Computed values

AlMe2Cl on clean Al(111), coverage 0.91 per nm², intact | vdW-DF2 (remark: the same calculation in r2SCAN+rVV10 missed its lab check; counts from the monomer, though the vapour can be largely dimers) | binding energy to the surface (negative if bound): -0.60 eV
gaseous [GaCl2(OAc)]2 | PBE0-D3(BJ) | d_min(Ga-Cl), central atom to ligand: 2.117 Å | maximum centre–ligand Ga–Cl bond distance: 2.135 Å | d_min(Ga-O), central atom to ligand: 1.895 Å | maximum centre–ligand Ga–O bond distance: 1.905 Å | intrinsic atomic orbital charge on the central Ga: 0.96 e | Bader charge of the central Ga atom: 1.82 e
Ge–H bond oxidation in GeH(GeH3)2-H (germanium cluster model) by aqueous H2O2, 6 further explicit waters, etchant at 1 mol/L, one-step oxidation | ωB97M-V/SMD//B3LYP-D4 (remark: this method missed its lab check) | G_rel of the reactant complex (RC) at 25 °C, with the infinitely separated reactants set to zero: 25.3 kJ/mol | product-complex free energy at 25 °C, referenced to the free reactants: -335.5 kJ/mol
aqueous cleavage of the Si-N bond of SiF3-N(SiH3)2 (a cluster model of silicon nitride) by water (helped by NH4⁺), 3 further explicit waters, etchant at 1 mol/L, associative path | r2SCAN-D4/SMD//B3LYP-D4 (remark: this method missed its lab check; ωB97M-V's Si-N barriers are far below those from measured etch rates) | ΔG‡ at 25 °C (maximum rise in G from the reactants or any prior minimum): 38.5 kJ/mol | log10 k (Eyring, per bond, k in s⁻¹, 25 °C, 1 M etchant): 6.1